tetragonal SmBi2O4Br (space group P4/mmm, #123) was studied in DFT-r2SCAN, where its quadrupole coupling size (O) equals 4.41 MHz, its highest NQR line (O) equals 1.19 MHz, its field gradient Vzz (Br) equals 2.56 ×10²¹ V/m², its field gradient's asymmetry (Br) equals 0.00, its quadrupole coupling size (Br) equals 19.1 MHz and its highest NQR line (Br) equals 9.57 MHz.
Within DFT-r2SCAN, tetragonal MgTiPd4Zn2 (space group P4/mmm, #123) is found to have a quadrupole coupling size (Ti) of 6.93 MHz, a highest NQR line (Ti) of 1.49 MHz, a field gradient Vzz (Pd) of 4.13 ×10²¹ V/m², a field gradient's asymmetry (Pd) of 0.01, a quadrupole coupling size (Pd) of 65.9 MHz and a highest NQR line (Pd) of 19.8 MHz.
rhombohedral Na8OI3Br3 (space group R-3m, #166) was studied in r2SCAN+rVV10, where its quadrupole coupling size (I) equals 161 MHz, its highest NQR line (I) equals 47.0 MHz, its field gradient Vzz (Br) equals 4.44 ×10²¹ V/m², its field gradient's asymmetry (Br) equals 0.64, its quadrupole coupling size (Br) equals 33.2 MHz and its highest NQR line (Br) equals 17.7 MHz.
Within DFT-r2SCAN, InAl2CrSe6 (space group C2/c) is found to have a quadrupole coupling size (Al) of 3.55 MHz, a highest NQR line (Al) of 0.952 MHz, a field gradient Vzz (Cr) of -0.62 ×10²¹ V/m², a field gradient's asymmetry (Cr) of 0.20, a quadrupole coupling size (Cr) of 2.24 MHz and a highest NQR line (Cr) of 1.13 MHz.
Within r2SCAN+rVV10, triclinic CsTiPSe5 (space group P-1, #2) is found to have a quadrupole coupling size (Ti) of 15.8 MHz, a highest NQR line (Ti) of 3.32 MHz, a field gradient Vzz (P) of -1.97 ×10²¹ V/m² and a field gradient's asymmetry (P) of 0.79.
ZrPt2Cu (space group Pmmn) was studied in DFT-r2SCAN, where its quadrupole coupling size (Cu) equals 22.5 MHz and its highest NQR line (Cu) equals 11.3 MHz.
Within DFT-r2SCAN, orthorhombic FrOCN (space group Ima2, #46) is found to have a quadrupole coupling size (O) of 7.00 MHz, a highest NQR line (O) of 2.10 MHz, a field gradient Vzz (N) of -1.44 ×10²¹ V/m², a field gradient's asymmetry (N) of 0.25, a quadrupole coupling size (N) of 0.709 MHz and a highest NQR line (N) of 0.576 MHz.
Within DFT-r2SCAN, rhombohedral CaCuTi(PO4)3 (space group R3c, #161) is found to have a quadrupole coupling size (Cu) of 5.08 MHz, a highest NQR line (Cu) of 2.54 MHz, a field gradient Vzz (Ti) of -0.195 ×10²¹ V/m², a field gradient's asymmetry (Ti) of 0.00, a quadrupole coupling size (Ti) of 1.17 MHz and a highest NQR line (Ti) of 0.250 MHz.
potassium dawsonite (KAl(CO3)(OH)2) was studied in DFT-r2SCAN, where its quadrupole coupling size (Al) equals 4.05 MHz, its highest NQR line (Al) equals 1.15 MHz, its field gradient Vzz (H) equals 3.73 ×10²¹ V/m², its field gradient's asymmetry (H) equals 0.04, its quadrupole coupling size (H) equals 0.258 MHz and its highest NQR line (H) equals 0.196 MHz.
Within r2SCAN+U, triclinic La2MgWO6 (space group P-1, #2) is found to have a quadrupole coupling size (Mg) of 3.42 MHz, a highest NQR line (Mg) of 0.963 MHz, a field gradient Vzz (W) of -18.2 ×10²¹ V/m² and a field gradient's asymmetry (W) of 0.62.
rhombohedral BaCa2MoO6 (space group R-3, #148) was studied in DFT-r2SCAN, where its quadrupole coupling size (Ca) equals 3.74 MHz, its highest NQR line (Ca) equals 0.801 MHz, its field gradient Vzz (Mo) equals 3.49 ×10²¹ V/m², its field gradient's asymmetry (Mo) equals 0.00, its quadrupole coupling size (Mo) equals 1.86 MHz and its highest NQR line (Mo) equals 0.557 MHz.
Within DFT-r2SCAN, monoclinic Ti8CuSb2 (space group C2/m, #12) is found to have a quadrupole coupling size (Sb) of 55.0 MHz and a highest NQR line (Sb) of 14.7 MHz.
Within DFT-r2SCAN, orthorhombic Ca2CoRhN2 (space group Pmmm, #47) is found to have a quadrupole coupling size (Co) of 17.7 MHz, a highest NQR line (Co) of 3.78 MHz, a field gradient Vzz (Rh) of -14.3 ×10²¹ V/m² and a field gradient's asymmetry (Rh) of 0.09.
Na2Pb3HfSe6 (space group C2/m) was studied in r2SCAN+rVV10, where its quadrupole coupling size (Hf) equals 778 MHz and its highest NQR line (Hf) equals 167 MHz.
Within r2SCAN+rVV10, rhombohedral Sr2PdGa (space group R3m, #160) is found to have a quadrupole coupling size (Ga) of 32.7 MHz and a highest NQR line (Ga) of 16.3 MHz.
hexagonal Zr3Au4Ge2 (space group P-62m, #189) was studied in DFT-r2SCAN, where its quadrupole coupling size (Ge) equals 31.6 MHz and its highest NQR line (Ge) equals 5.26 MHz.